DFT results

With r2SCAN, we obtain for a B_N center in hexagonal BN a transition level above valence band (0/-1) of 2.74 eV and a transition level above valence band (-1/-2) of 4.09 eV. Calculations on the (1 1 1) face of cubic Laves phase HfCo2 (outermost layer a half layer of Hf, subsurface Co and, on the other side, outermost layer a half layer of Hf, subsurface 3 Co) with r2SCAN yield a mean surface energy of 2.67 J/m² and a mean tensile surface stress averaged over directions of 3.0 N/m.